Simulation summary

hexagonal NbN(10-10) deposited on orthorhombic GeAsSe(001), fit 2 | r2SCAN+rVV10 | d_min (film–substrate): 3.15 Å | interface dipole: 0.0432 eV